DFT (PBEsol) predicts that TaAl2W3 [P4/mmm] has a mean density of states in a window of roughly ±0.2 eV centred on E_F of 0.678 states/eV per atom, an arithmetic mean of the Voigt and Reuss shear moduli of 92.41 GPa, a polycrystalline Young's modulus (Hill) of 243.6 GPa, an elastic stiffness coefficient c11 of 284.2 GPa, an elastic stiffness coefficient c12 of 202.9 GPa and an elastic stiffness coefficient c13 of 158.2 GPa.
r2SCAN meta-GGA predicts that moncheite (PtTe2) (-0.5% [11-20] uniaxial strain) has a mean density of states in a window of roughly ±0.2 eV centred on E_F of 0.375 states/eV per atom, a ⟨v_F⟩ of 5.067 10⁵ m/s, an E_strain of 0.195 meV/atom and a uniaxial stress (tension positive) of -0.519 GPa.
SOGGA predicts that Y2NiAg intermetallic [#38] (keeping the Y2PtAg lattice) has a mean density of states in a window of roughly ±0.2 eV centred on E_F of 0.697 states/eV per atom and a ⟨v_F⟩ of 3.986 10⁵ m/s.
HSE06 hybrid DFT gives Sc2PBi [#194] (under 1.5 GPa) a mean density of states in a window of roughly ±0.2 eV centred on E_F of 0.285 states/eV per atom.
WC gives the barium palladium phosphide BaPdP [#194] (keeping the BaCuP lattice) a mean density of states in a window of roughly ±0.2 eV centred on E_F of 0.685 states/eV per atom.
HSE06 hybrid DFT predicts that Cu3Au-type NbIr3 (under 2 GPa) has a mean density of states in a window of roughly ±0.2 eV centred on E_F of 0.234 states/eV per atom and a ⟨v_F⟩ of 8.402 10⁵ m/s.
SCAN+rVV10 gives CaPtSiGe2 [I4mm] (+1.2% biaxial strain in the (110) plane) a mean density of states in a window of roughly ±0.2 eV centred on E_F of 0.297 states/eV per atom, an E_strain of 2.326 meV/atom and a mean in-plane stress (negative in compression) of 1.786 GPa.
mTASK gives TaPt2 [I4/mmm] a mean density of states in a window of roughly ±0.2 eV centred on E_F of 0.338 states/eV per atom and a ⟨v_F⟩ of 6.164 10⁵ m/s.
AM05 gives NiCu2In4 intermetallic [#166] (+3% (0001) biaxial strain, out-of-plane dimension fixed) a mean density of states in a window of roughly ±0.2 eV centred on E_F of 0.452 states/eV per atom, an E_strain of 17.52 meV/atom and a mean in-plane stress (negative in compression) of 4.519 GPa.
HISS predicts that L10 TaIr has a mean density of states in a window of roughly ±0.2 eV centred on E_F of 0.602 states/eV per atom and a ⟨v_F⟩ of 7.470 10⁵ m/s.
r2SCAN meta-GGA gives quaternary Heusler MnCoNiSn [#216] ((001) plane strained biaxially by -1%) a mean density of states in a window of roughly ±0.2 eV centred on E_F of 0.254 states/eV per atom, a ⟨v_F⟩ of 7.042 10⁵ m/s, a spin polarization near E_F of 21.25 %, a largest on-site spin moment of 3.863 μB, an E_strain of 1.658 meV/atom and a mean in-plane stress (negative in compression) of -1.946 GPa.
WC gives MnCo2Al [Fm-3m] a mean density of states in a window of roughly ±0.2 eV centred on E_F of 0.533 states/eV per atom, a ⟨v_F⟩ of 1.646 10⁵ m/s, a spin polarization near E_F of 83.54 % and a largest on-site spin moment of 2.574 μB.